Calculated properties

Compound & Space group & Case & Functional & Remark & Result \\
\hline
baddeleyite (O$_2$Zr) & - & complex of a N dopant on an O site and a N dopant on an O site, charge +2, spin 1, on the O site with 3 Zr at a mean 2.09 Å and the O site with 3 Zr at a mean 2.09 Å, about C1 symmetry, nucleus: Zr with 6 O at 2.07 to 2.26 Å and 1 N at 2.28 Å, 2.28 Å from the atom with the most spin & PBEsol on HSE06 geometries & the ground state is unsure; the isotropic part lacks core polarization & ⁹¹Zr anisotropic hyperfine coupling constant b (A∥ = a + 2b) -4.24 MHz \\
H$_2$* on C$_6$H$_6$-precovered Mo(321), 1.8 C$_6$H$_6$ nm⁻² & - & surface cell area 1.67 nm² & rev-vdW-DF2 & this method missed its lab check on clean surfaces; it may split as it lands & adsorption energy E$_{ads}$ (negative = bound) -0.32 eV \\
amorphous In-Ga-Zn-O (In:Ga:Zn = 2:1:3) & - & Zn atom (bonded to 4 O; to 5 O without the defect; 3.41 Å from the defect) at an O vacancy (charge +2; the missing O was bonded to 2 Ga and 1 Zn; nearest metals Ga at 1.4 Å, Zn at 2.2 Å, Ga at 2.5 Å, Zn at 2.7 Å and Zn at 2.8 Å) & DFT (r2SCAN) & not checked against measurements; a learned potential made the glass; includes a lasting rearrangement of the glass; without the cell's charged background, about 0.2 eV higher per unit of positive charge; with the core hole its sign may differ & Zn 1s XPS binding energy shift (initial-state approximation) referenced to the mean of all Zn sites in the defect-free film 0.24 eV; defect-induced initial-state shift in the Zn 1s binding energy of the same atom 0.32 eV \\
hydroxylated (101) face of α-cristobalite SiO$_2$ with 4.9 OH nm⁻² present as single silanols & - & band of the Si-O stretch of O bonded to Hf and Si (one mode per cell) at the reacting site after the step Hf-O-H* + InMe3 → Hf-O-InMe2* + CH4 (earlier: HfCl4 binds at O-H and loses Cl as HCl, then H2O replaces the grafted group's Cl with OH, releasing HCl (three times)), cell area 1.6 nm² & r2SCAN+rVV10 & the product may have lower forms & average interatomic distance in the bonds that stretch 1.609 angstrom; Cartesian spring constant between the bonded atoms along the internuclear axis 26.5 eV/Å²; fraction of the band's vibrational character from the assigned motion 54 % \\
β-Si$_3$N$_4$(0001) with OH and NH coverages of 6.0 and 6.0 nm⁻² & - & band of the bend of OH bonded to Si (mixed with the Si-O stretch of OH bonded to Si; the lower in wavenumber of 2 such; one mode per cell) at the reacting site after the step O-H* + HfCl4 → O-HfCl3* + HCl, cell area 1.5 nm² & DFT (PBEsol) & not checked against measurements; the product may have lower forms & absolute IR intensity A per cell (E-field perpendicular to the surface) 23 km/mol \\
a-In-Ga-O (cation ratio In:Ga = 2:1) & - & Ga atom (bonded to 4 O; 3.99 Å from the defect) at an O vacancy with one H 4.1 Å away (charge -1; as H on metal; the missing O was bonded to 1 In and 2 Ga; the metals nearest to the vacant site are In at 1.6 Å, In at 1.6 Å, In at 2.9 Å, In at 3.2 Å and Ga at 3.5 Å) & DFT (r2SCAN) & not checked against measurements; a learned potential made the glass; metals trap two of the electrons, and in HSE06 such forms are almost never as stable as charge +1; without the cell's charged background, about 0.2 eV higher per unit of positive charge; with the core hole its sign may differ & Ga 1s XPS binding energy shift (initial-state approximation) referenced to the mean of all Ga sites in the defect-free film -0.07 eV; defect-induced initial-state shift in the Ga 1s binding energy of the same atom -0.09 eV \\
SiH$_2$I$_2$(ads) → SiHI$_2$(ads) + H(ads) on C54 TiSi$_2$(111) (Si termination, CH$_3$ precoverage 10.3 nm⁻²) & - & surface cell area 1.36 nm² & harmonic transition-state theory on r2SCAN+rVV10//rev-vdW-DF2 & the same calculation in rev-vdW-DF2 missed its lab check on clean surfaces' barriers; the surface itself rearranges; the layer rearranges into a lower form than its reference; the layer has a lower arrangement that the search missed; counts from the reactant's rearranged layer; may include a further rebuilding of the surface; the barrier may be too low, as DFT didn't follow the whole path & log10 of the forward rate constant in s⁻¹ at 200 °C -2.8; log10 of the forward rate constant in s⁻¹ at 300 °C -0.1; log10 of the forward rate constant in s⁻¹ at 400 °C 1.8 \\
O vacancy near the interface of HfO2/SiO2 on Si(001) (model 2) & - & 3.7 Å into the amorphous HfO2 from interface 3, the second interface of SiO2 with HfO2, at a site bonded to 3 Hf, Fermi level at the VBM of Si, against O2 molecules & HISS & one site in one model; not checked against measurements & formation energy (q = +1) 5.08 eV; formation energy (q = 0) 6.43 eV \\
amorphous In-Ga-Zn-O (In:Ga:Zn = 1:1:4) & - & O atom (bonded to 1 In and 3 Zn; 2.96 Å from the defect) at interstitial H (charge -1; as H on metal; nearest metals Zn at 1.7 Å, In at 2.0 Å, Zn at 2.8 Å, In at 3.3 Å and Zn at 3.4 Å) & DFT (r2SCAN) & not checked against measurements; a learned potential made the glass; usually not the lowest form at this charge; without the cell's charged background, about 0.2 eV higher per unit of positive charge; with the core hole its sign may differ & O 1s XPS binding energy shift (initial-state approximation) referenced to the mean of all O sites in the defect-free film -0.02 eV; defect-induced initial-state shift in the O 1s binding energy of the same atom -0.22 eV \\
saddle point for N diffusing into stepped Ru(10-15) & - & 4.9 N/nm² (5/cell), weakest-bound adatom, surface ↔ subsurface (≤ 2.15 Å deep), most stable site of each, rest on the surface & rev-vdW-DF2 & - & maximum host-atom displacement induced by all N atoms in the cell 0.88 angstrom; N-induced host strain energy (supercell total for all N atoms) 2.38 eV \\
HfSi(210) surface reaction SiBr$_2$* → SiBr* + Br* (Si-terminated slab, cell edges b < c < a) & - & - & r2SCAN+rVV10//rev-vdW-DF2 & the same calculation in rev-vdW-DF2 missed its lab check & E$_{TS}$ − E$_{IS}$, with the adsorbed reactant as initial state 0.15 eV; E$_a$,app (from the gas-phase reactant) -2.93 eV \\
Ru2Al3 & I4/mmm & W on Al's site, the lowest of the inequivalent sites & RPBE on r2SCAN geometries & not checked against measurements & solution energy of W relative to bulk W and bulk Al 0.92 eV \\
a-In-Zn-O (cation ratio In:Zn = 1:2) & - & In atom (bonded to 6 O at 2.11 to 2.34 Å), quenched sample no. 3, free of defects & DFT (r2SCAN) & such values missed their lab check, which had only other elements; a learned potential made the glass; the sign means little, as η is near 1 & ¹¹⁵In quadrupolar coupling constant C_Q 165 MHz; quadrupolar asymmetry parameter η$_Q$ 0.98 \\
4H-CSi & - & complex of an As dopant on a Si site and a Si vacancy defect, lowest-energy configuration for each charge state & DFT (r2SCAN) & not checked against measurements & charge-state -2 relaxation volume, Fermi level pinned to the valence band edge 5.8 Å3; relaxation volume of the defect with charge -2, electron chemical potential at the CBM 5.1 Å3; dE_f/dε_∥ ((001) biaxial strain, tension positive, charge state -2, E$_F$ = E$_{VBM}$) -73 meV/%; minimum ∂E$_{form}$/∂ε over orientations, uniaxial tension along [100] with lateral relaxation, charge state -2, Fermi level at E$_v$ -59 meV/%; formation energy change per unit tensile strain under [100] uniaxial stress, highest value over orientations, q = -2, E$_F$ at the valence band maximum -8 meV/% \\
clean TiN(100) surface & - & C atom (in C2H6N; bonded to 3 H and N; C-N 1.45 Å) of the adsorbed product of the step Hf(NMe2)3* → Hf(NMe2)2* + NMe2* (earlier: Hf(NMe2)4 dissociates at its bond to NMe2), surface coverage 0.86 nm⁻² & r2SCAN ΔSCF on r2SCAN+rVV10 geometries & not checked against measurements; the program warned about the relaxation's electronic state; the product may have lower forms & initial-state part of the C 1s shift (relative to C bonded to 3 H and N in gaseous Hf(NMe2)4, a mean over 8 such atoms, after adding the adsorbate-free surface's work function) -0.80 eV \\
MgO & - & complex of an Al dopant on a Mg site and a Sc dopant on a Mg site, charge +1, spin 1/2, about C2v symmetry, nucleus: Mg with 6 O at 2.08 to 2.35 Å, 2.99 Å from the atom with the most spin, mean of 2 alike & hybrid DFT (HSE06) & the isotropic part lacks core polarization & principal value of A(²⁵Mg) with the lowest magnitude -3.07 MHz; principal value of A(²⁵Mg) with the second-largest magnitude -3.07 MHz; principal value of A(²⁵Mg) with the greatest magnitude -4.50 MHz \\
clean (10-10) face of ZnO in the wurtzite structure & - & etch step Cl2(g) → Cl (on 1 O and 1 Zn) + Cl (on 2 Zn), with the surface's Zn-O formed, and Zn-O parted (Cl2 breaking its Cl-Cl bond), 1.34 nm² surface cell & r2SCAN+rVV10 & not checked against measurements; a lower path may exist & activation energy from the adsorbed state 0.13 eV; energy of the transition state with respect to the infinitely separated reactants -0.73 eV; ΔE‡_rev 0.69 eV \\
polar orthorhombic (Pca21) HfO2 with Lu on 6.25% of the cation sites and compensating vacancies on 1.56% of the O sites & - & (001) film at +2% biaxial strain, one quasi-random Hf30Lu2O63 cell, single domain, axis 1 the long one and 3 along the polarization as counted from fluorite & r2SCAN+rVV10 & not checked against measurements & C$_{44}$ 87 GPa; C$_{55}$ 70 GPa; C$_{66}$ 106 GPa \\
α-Al$_2$O$_3$(0001) (hydroxylated, bridging OH: 15.3 nm⁻²) & - & band of the torsion of OH bonded to Hf (one mode per cell) at the reacting site before the step O-H* + O-Hf(OH)3* → (O)2Hf(OH)2* + H2O (earlier: HfCl4 binds at O-H and loses Cl as HCl, then H2O replaces the grafted group's Cl with OH, releasing HCl (three times)), cell area 1.4 nm² & DFT (PBEsol) & such values missed their lab check in r2SCAN+rVV10; less sure, as it couples to atoms that were held & harmonic wavenumber 332 cm^-1 \\
a 4-atom Mn cluster on bare Si(100), with buckled dimers (p(2×2)) & - & unreacted with the surface & r2SCAN+rVV10 & this method missed its lab check; an atom lies within the surface; the heaped form may be barely stable, or a saddle; its magnetic state differs between methods; the flat form isn't level & E(heaped or upright) − E(flat-lying) 0.60 eV \\
aqueous cleavage of the Si-O bond of Si(OH)3-OC(O)CH3 (a cluster model of deposited SiO2) by F⁻ & - & explicit solvation by 3 further H2O, 1 mol dm⁻³ etchant, by an associative mechanism & r2SCAN-D4/SMD//B3LYP-D4 & this method missed its lab check & Gibbs free energy of the reactant complex relative to the separated reactants at 25 °C -3.8 kJ/mol; ΔG$_{TS1}$ relative to the sum of the isolated reactants (Si–F bond making, T = 25 °C) 21.9 kJ/mol; ΔG of the adduct intermediate with respect to the separate reactants at 25 °C -14.4 kJ/mol; Gibbs free energy of TS2 (Si–O bond cleavage) relative to the separated reactants at 25 °C -10.3 kJ/mol; product-complex free energy at 25 °C, referenced to the free reactants -35.6 kJ/mol \\
H2 adsorbed on Al-terminated Al3Ta(110) precovered with 21.5 H per nm² & - & 1.4 nm² cell & RPBE//rev-vdW-DF2 & the same calculation in rev-vdW-DF2 missed its lab check on clean surfaces; the layer is metastable & adsorption energy E$_{ads}$ (negative = bound) 0.02 eV; change in E$_{ads}$ with respect to the pristine surface (positive = less strongly bound) 0.01 eV \\
bare GaN(10-10) & - & surface Ga atom (bonded to 3 N, and to Br of the adsorbate; 0.2 Å below the adsorbate-free surface's top heavy atom) beside intact adsorbed HBr, coverage 1.01 per nm² & r2SCAN on r2SCAN+rVV10 geometries & at best metastable, as a reacted form is lower & initial-state Bader charge of Ga (no core hole) 1.53 e; Bader atomic charge q(Ga) in the core-hole final state, hole charge counted 1.80 e \\
amorphous In-Zn oxide (In:Zn = 5:1) & - & In atom (bonded to 5 O; 3.80 Å from the defect) at interstitial H (charge -1; as H on metal; nearest metals In at 1.9 Å, In at 2.0 Å, In at 2.9 Å, Zn at 3.1 Å and Zn at 3.4 Å) & LAK on r2SCAN geometries & such values missed their lab check, which had only other elements; a learned potential made the glass; usually not the lowest form at this charge & ¹¹⁵In quadrupolar coupling constant C_Q 198 MHz \\
lone Rh adatom on an octahedrally coordinated (1T) ZrS$_2$ monolayer & - & - & r2SCAN+rVV10 & this method missed its lab check on barriers & hopping diffusion barrier E$_{hop}$ along the lowest-barrier direction 0.901 eV \\
Sc,Cl-codoped polar orthorhombic ZrO$_2$ (Pca2₁) with Sc on 3.12% of cation sites and Cl on 1.56% of anion sites & - & zero stress, single Zr$_{31}$ScO$_{63}$Cl SQS, homogeneous polarization switching via the tetragonal phase & r2SCAN+rVV10 & not checked against measurements & ferroelectric switching barrier 54.3 meV per formula unit; E$_{reversed}$ − E$_{initial}$ (dopants fixed in place) 9.5 meV per formula unit; P$_s$ = ΔP/2 along the c axis 52.8 μC/cm2 \\
gaseous guan & - & name: the neutral radical of the N,N'-diisopropyl-2-dimethylamidoguanidinato ligand & binary-encounter-Bethe (BEB) theory on G0W0 levels//ωB97X-D3(BJ) & not checked against measurements & total electron-impact ionization cross section Q$_{ion}$(70 eV) 32.4 Å²; total electron-impact ionization cross section Q$_{ion}$(100 eV) 31.6 Å²; total electron-impact ionization cross section Q$_{ion}$(200 eV) 25.1 Å²; total electron-impact ionization cross section Q$_{ion}$(500 eV) 14.7 Å²; total electron-impact ionization cross section Q$_{ion}$(1000 eV) 8.90 Å² \\
cubic Dy$_2$O$_3$ & - & interstitial Ru & r2SCAN with HSE06 band edges & a lower state may be missing; less sure for a partly filled d or f shell; the host's gap may be too narrow & (+2/+1) CTL above the VBM 3.60 eV; (+2/+1) CTL below the CBM 1.85 eV; (+1/0) CTL above the VBM 4.14 eV; (+1/0) CTL below the CBM 1.32 eV; (0/−2) CTL above the VBM 4.73 eV; (0/−2) CTL below the CBM 0.72 eV \\
OSG (SiCOH) with one methyl group per Si atom (modeled as Si$_{22}$C$_{22}$O$_{33}$H$_{66}$) & - & reaction Si-CH3 + CH3OH → Si-OCH3 + CH4 of one molecule with one Si-CH3 bond, for one 1.85 Å Si–C bond selected for low transition-state energy, attacked Si coordinated by 2 O and 2 C, leaving C by 3 H and 1 Si, at 111°, 111° and 112° to the breaking bond & r2SCAN on r2SCAN+rVV10 geometries & not checked against measurements; the glass is a bond-switching model & ΔE(free molecule + empty glass → pre-reaction complex) -0.06 eV \\
single H trapped at an O vacancy in amorphous In–Nb–O with an In:Nb cation ratio of 5:1 & - & charge: +1, H–In bonds: 1.98 Å, 2.11 Å, 2.16 Å, H to nearest O: 2.47 Å & DFT (r2SCAN) & a learned potential made the glass; this method's wavenumbers just missed their lab check & ω$_{max}$ of H (harmonic) 1188 cm^-1; H Bader charge -0.47 e \\
AlN & - & Ni dopant on an Al site, charge -1, spin 1, about Cs symmetry, nucleus: N with 3 Al at 1.83 to 1.86 Å and 1 Ni at 2.01 Å, 2.01 Å from the atom with the most spin, mean of 2 alike & DD-PBE0 on HSE06 geometries & - & ¹⁴N Fermi contact hyperfine constant 5.28 MHz; axial part b of the ¹⁴N hyperfine interaction (A∥ = a$_{iso}$ + 2b) 1.62 MHz; ¹⁴N NQCC 0.51 MHz; Voronoi spin population of the atom 0.059 electrons \\
clean Ge(001)-(2×1) & - & reaction AsH3(g) → AsH2* + H* (dissociative adsorption; AsH2 goes to the B atom and H to the Ge atom) at the two atoms of one dimer (bare Ge and bare B), 2.56 nm² surface cell & transition-state theory on r2SCAN+rVV10 & this method missed its lab check on barriers & log₁₀ of the rate of crossing the barrier from the gas, per free site, in s⁻¹, at p = 1 Torr and T = 300 °C 3.9; log₁₀ of the rate of crossing the barrier from the gas, per free site, in s⁻¹, at p = 1 Torr and T = 400 °C 3.7; log₁₀ of the rate of crossing the barrier from the gas, per free site, in s⁻¹, at p = 1 Torr and T = 500 °C 3.6; log10(k/s⁻¹) from the adsorbed state at 300 °C 7.8; log10(k/s⁻¹) from the adsorbed state at 400 °C 8.6; log10(k/s⁻¹) from the adsorbed state at 500 °C 9.2 \\